First-principles data

When Ga at the Sb position (Ga_Sb) in rhombohedral antimony tritelluride [R-3m] (using elemental reference phases for the atomic chemical potentials) is calculated with r²SCAN+rVV10 with HSE06 band edges (remark: an unsure finite-size correction; not checked against measurements), the formation energy ΔE_f with the Fermi level at the center of the bandgap is -0.11 eV and the most stable charge state with the Fermi level at midgap is -2 e.
When Al at the In position (Al_In) in bixbyite indium sesquioxide (substitutional 8a site bonded to 6 O, mean bond length at the site 2.18 Å, atoms exchanged with the pure elemental phases) is calculated with r²SCAN with HSE06 band edges (remark: not checked against measurements), the formation energy ΔE_f with the Fermi level at the center of the bandgap is -2.82 eV and the most stable charge state with the Fermi level at midgap is 0.00 e.
We ran rev-vdW-DF2 with HSE06 band edges on Au at the In position (Au_In) in ZnInGaO4 (indium gallium zinc oxide) [R3m] (using elemental reference phases for the atomic chemical potentials) (remark: not checked against measurements) and found that its formation energy ΔE_f with the Fermi level at the center of the bandgap is 4.61 eV and its most stable charge state with the Fermi level at midgap is 1 e.
We ran HSE06 hybrid DFT on an Al interstitial (Al_i) in m-zirconium oxide (using elemental reference phases for the atomic chemical potentials) (remark: a lower state may be missing; not checked against measurements) and found that its formation energy ΔE_f with the Fermi level at the center of the bandgap is -1.64 eV, its most stable charge state with the Fermi level at midgap is 3 e, its charge-state +3 formation energy (E_F at the VB maximum) is -9.54 eV and its charge-state +1 formation energy (E_F at the VB maximum) is -0.81 eV.
When Ba on Si's site in diamond cubic Si [Fd-3m] (with the pure elements as reservoirs) is calculated with HSE06 hybrid DFT (remark: not converged with the cell's size; not checked against measurements), the formation energy ΔE_f with the Fermi level at the center of the bandgap is 3.70 eV, the most stable charge state with the Fermi level at midgap is 0.00 e, the charge-state +1 formation energy (E_F at the VB maximum) is 3.25 eV, the charge-state 0 formation energy (E_F at the VB maximum) is 3.70 eV and the charge-state -1 formation energy (E_F at the VB maximum) is 4.50 eV.
We ran r²SCAN+rVV10 with HSE06 band edges on interstitial P in AlSb [F-43m] (with the pure elements as reservoirs) (remark: a lower state may be missing; not checked against measurements) and found that its formation energy ΔE_f with the Fermi level at the center of the bandgap is 2.39 eV and its most stable charge state with the Fermi level at midgap is -1 e.
We ran HSE06 hybrid DFT on Si at the Se position (Si_Se) in alpha-germanium monoselenide (using elemental reference phases for the atomic chemical potentials) (remark: not checked against measurements) and found that its formation energy ΔE_f with the Fermi level at the center of the bandgap is 2.28 eV, its most stable charge state with the Fermi level at midgap is -2 e, its charge-state 0 formation energy (E_F at the VB maximum) is 2.57 eV and its charge-state -2 formation energy (E_F at the VB maximum) is 3.64 eV.
When interstitial Al in Pb2ZrTiO6 [R3m] (with the pure elements as reservoirs) is calculated with r²SCAN with HSE06 band edges (remark: a lower state may be missing; not checked against measurements), the formation energy ΔE_f with the Fermi level at the center of the bandgap is -2.53 eV and the most stable charge state with the Fermi level at midgap is 3 e.
When a Fe interstitial (Fe_i) in ordered Sc0.125Al0.875N [Cm] (ordered alloy, elemental reference states for all atomic chemical potentials) is calculated with rev-vdW-DF2 with HSE06 band edges (remark: a lower state may be missing; not checked against measurements), the formation energy ΔE_f with the Fermi level at the center of the bandgap is 4.57 eV and the most stable charge state with the Fermi level at midgap is 2 e.
We ran rev-vdW-DF2 with HSE06 band edges on an Au interstitial (Au_i) in B-tantalum(V) oxide [C2/c] (using elemental reference phases for the atomic chemical potentials) (remark: a lower state may be missing; not checked against measurements) and found that its formation energy ΔE_f with the Fermi level at the center of the bandgap is 2.92 eV and its most stable charge state with the Fermi level at midgap is 1 e.
When interstitial W in zinc-blende BP [F-43m] (with the pure elements as reservoirs) is calculated with rev-vdW-DF2 with HSE06 band edges (remark: a lower state may be missing; not checked against measurements), the formation energy ΔE_f with the Fermi level at the center of the bandgap is 6.91 eV and the most stable charge state with the Fermi level at midgap is 0.00 e.
We ran rev-vdW-DF2 with HSE06 band edges on Zn at the Al position (Zn_Al) in YAG (yttrium aluminum garnet) (24d Wyckoff site, 4-fold oxygen coordination, average distance 1.77 Å, chemical potentials equal to those of the pure elements) (remark: not checked against measurements) and found that its formation energy ΔE_f with the Fermi level at the center of the bandgap is 4.57 eV and its most stable charge state with the Fermi level at midgap is -1 e.
When Zr at the Al position (Zr_Al) in AlN (aluminum nitride) (using elemental reference phases for the atomic chemical potentials) is calculated with r²SCAN with HSE06 band edges (remark: not checked against measurements), the formation energy ΔE_f with the Fermi level at the center of the bandgap is 0.91 eV and the most stable charge state with the Fermi level at midgap is 1 e.
When Li at the Cd position (Li_Cd) in wurtzite cadmium(II) sulfide (using elemental reference phases for the atomic chemical potentials) is calculated with r²SCAN+rVV10 with HSE06 band edges (remark: not checked against measurements), the formation energy ΔE_f with the Fermi level at the center of the bandgap is -0.24 eV and the most stable charge state with the Fermi level at midgap is -1 e.
We ran HSE06 hybrid DFT on interstitial Cl in tetragonal PbTiO3 [P4mm] (with the pure elements as reservoirs) (remark: a lower state may be missing; the guest may have taken a host atom's site; not checked against measurements) and found that its formation energy ΔE_f with the Fermi level at the center of the bandgap is 2.66 eV, its most stable charge state with the Fermi level at midgap is -1 e, its charge-state +1 formation energy (E_F at the VB maximum) is 1.91 eV and its charge-state -1 formation energy (E_F at the VB maximum) is 4.24 eV.
When a Mg interstitial (Mg_i) in sinoite (disilicon dinitride oxide) (using elemental reference phases for the atomic chemical potentials) is calculated with HSE06 hybrid DFT (remark: a lower state may be missing; not checked against measurements), the formation energy ΔE_f with the Fermi level at the center of the bandgap is 1.42 eV, the most stable charge state with the Fermi level at midgap is 2 e, the charge-state +2 formation energy (E_F at the VB maximum) is -5.17 eV and the charge-state 0 formation energy (E_F at the VB maximum) is 3.44 eV.
When Re at the Ge position (Re_Ge) in zinc blende Ge0.5Si0.5 (using elemental reference phases for the atomic chemical potentials) is calculated with HSE06 hybrid DFT (remark: a hybrid suits this metal reservoir poorly; not checked against measurements), the formation energy ΔE_f with the Fermi level at the center of the bandgap is 2.44 eV, the most stable charge state with the Fermi level at midgap is -1 e, the charge-state 0 formation energy (E_F at the VB maximum) is 2.89 eV and the charge-state -1 formation energy (E_F at the VB maximum) is 2.99 eV.
We ran rev-vdW-DF2 with HSE06 band edges on a C interstitial (C_i) in ordered InAs0.25P0.75 [P-43m] (ordered alloy, elemental reference states for all atomic chemical potentials) (remark: a lower state may be missing; not checked against measurements) and found that its formation energy ΔE_f with the Fermi level at the center of the bandgap is 4.34 eV and its most stable charge state with the Fermi level at midgap is 1 e.
We ran HSE06 hybrid DFT on As at the N position (As_N) in cubic boron nitride (using elemental reference phases for the atomic chemical potentials) (remark: not checked against measurements) and found that its formation energy ΔE_f with the Fermi level at the center of the bandgap is 9.68 eV, its most stable charge state with the Fermi level at midgap is 0.00 e, its charge-state +2 formation energy (E_F at the VB maximum) is 8.85 eV, its charge-state +1 formation energy (E_F at the VB maximum) is 8.91 eV and its charge-state 0 formation energy (E_F at the VB maximum) is 9.68 eV.
When La at the C position (La_C) in 4H-silicon carbide (Wyckoff site 2b, CN = 4 (Si), d_avg = 1.88 Å, elemental reservoirs) is calculated with r²SCAN with HSE06 band edges (remark: not converged with the cell's size; not checked against measurements), the formation energy ΔE_f with the Fermi level at the center of the bandgap is 11.54 eV and the most stable charge state with the Fermi level at midgap is 2 e.
When vanadium at the Si position in beta-silicon nitride [P63/m] (using elemental reference phases for the atomic chemical potentials) is calculated with HSE06 hybrid DFT (remark: a hybrid suits this metal reservoir poorly; not checked against measurements), the formation energy ΔE_f with the Fermi level at the center of the bandgap is 1.03 eV, the most stable charge state with the Fermi level at midgap is -1 e, the charge-state +1 formation energy (E_F at the VB maximum) is 0.08 eV, the charge-state 0 formation energy (E_F at the VB maximum) is 1.22 eV, the charge-state -1 formation energy (E_F at the VB maximum) is 3.92 eV and the charge-state -2 formation energy (E_F at the VB maximum) is 9.00 eV.
We ran HSE06 hybrid DFT on Al at the Ga position (Al_Ga) in GaAs (gallium(III) arsenide) (using elemental reference phases for the atomic chemical potentials) (remark: not checked against measurements) and found that its formation energy ΔE_f with the Fermi level at the center of the bandgap is -0.30 eV, its most stable charge state with the Fermi level at midgap is 0.00 e and its charge-state 0 formation energy (E_F at the VB maximum) is -0.30 eV.
When a H interstitial (H_i) in 3R-molybdenum(IV) sulfide [R3m] (using elemental reference phases for the atomic chemical potentials) is calculated with rev-vdW-DF2 with HSE06 band edges (remark: a lower state may be missing; not checked against measurements), the formation energy ΔE_f with the Fermi level at the center of the bandgap is 1.40 eV and the most stable charge state with the Fermi level at midgap is 1 e.
When a Fe interstitial (Fe_i) in ordered Hf0.5Zr0.5O2 [P-1] (ordered alloy, elemental reference states for all atomic chemical potentials) is calculated with HSE06 hybrid DFT (remark: a lower state may be missing; a hybrid suits this metal reservoir poorly; not checked against measurements), the formation energy ΔE_f with the Fermi level at the center of the bandgap is 1.26 eV, the most stable charge state with the Fermi level at midgap is 2 e, the charge-state +4 formation energy (E_F at the VB maximum) is -6.36 eV, the charge-state +3 formation energy (E_F at the VB maximum) is -6.07 eV, the charge-state +2 formation energy (E_F at the VB maximum) is -4.19 eV and the charge-state +1 formation energy (E_F at the VB maximum) is -0.76 eV.
When Ta at the In position (Ta_In) in InAs (indium(III) arsenide) (using elemental reference phases for the atomic chemical potentials) is calculated with HSE06 hybrid DFT (remark: a hybrid suits this metal reservoir poorly; not checked against measurements), the formation energy ΔE_f with the Fermi level at the center of the bandgap is 1.37 eV, the most stable charge state with the Fermi level at midgap is 2 e, the charge-state +2 formation energy (E_F at the VB maximum) is 0.94 eV and the charge-state +1 formation energy (E_F at the VB maximum) is 1.27 eV.
We ran HSE06 hybrid DFT on Gd on La's site in hexagonal La2O3 [P-3m1] (with the pure elements as reservoirs) (remark: a hybrid suits this metal reservoir poorly; the guest's 4f shell is frozen; not checked against measurements) and found that its formation energy ΔE_f with the Fermi level at the center of the bandgap is 0.07 eV, its most stable charge state with the Fermi level at midgap is 0.00 e, its charge-state +2 formation energy (E_F at the VB maximum) is -1.78 eV, its charge-state 0 formation energy (E_F at the VB maximum) is 0.07 eV and its charge-state -1 formation energy (E_F at the VB maximum) is 5.04 eV.
We ran rev-vdW-DF2 with HSE06 band edges on a Pd interstitial (Pd_i) in 2H-tungsten diselenide [P63/mmc] (using elemental reference phases for the atomic chemical potentials) (remark: a lower state may be missing; not checked against measurements) and found that its formation energy ΔE_f with the Fermi level at the center of the bandgap is 1.61 eV and its most stable charge state with the Fermi level at midgap is 0.00 e.
We ran r²SCAN+rVV10 with HSE06 band edges on Cu on Ge's site in α-GeTe [R3m] (with the pure elements as reservoirs) (remark: not checked against measurements) and found that its formation energy ΔE_f with the Fermi level at the center of the bandgap is -0.09 eV and its most stable charge state with the Fermi level at midgap is -1 e.
We ran HSE06 hybrid DFT on Si on C's site in B4C [Cm] (on the 2a site with 6 B neighbours at a mean 1.74 Å, with the pure elements as reservoirs) (remark: not checked against measurements) and found that its formation energy ΔE_f with the Fermi level at the center of the bandgap is 1.34 eV, its most stable charge state with the Fermi level at midgap is 0.00 e and its charge-state 0 formation energy (E_F at the VB maximum) is 1.34 eV.
When Br at the N position (Br_N) in GaN (gallium(III) nitride) (using elemental reference phases for the atomic chemical potentials) is calculated with HSE06 hybrid DFT (remark: not checked against measurements), the formation energy ΔE_f with the Fermi level at the center of the bandgap is 2.65 eV, the most stable charge state with the Fermi level at midgap is 2 e and the charge-state +2 formation energy (E_F at the VB maximum) is -0.56 eV.
We ran rev-vdW-DF2 with HSE06 band edges on Ta on Zn's site in ZnTe [F-43m] (with the pure elements as reservoirs) (remark: not checked against measurements) and found that its formation energy ΔE_f with the Fermi level at the center of the bandgap is 3.34 eV and its most stable charge state with the Fermi level at midgap is 1 e.
We ran HSE06 hybrid DFT on Hf at the Ge position (Hf_Ge) in rutile germanium oxide [P42/mnm] (using elemental reference phases for the atomic chemical potentials) (remark: a hybrid suits this metal reservoir poorly; not checked against measurements) and found that its formation energy ΔE_f with the Fermi level at the center of the bandgap is -4.60 eV, its most stable charge state with the Fermi level at midgap is 0.00 e and its charge-state 0 formation energy (E_F at the VB maximum) is -4.60 eV.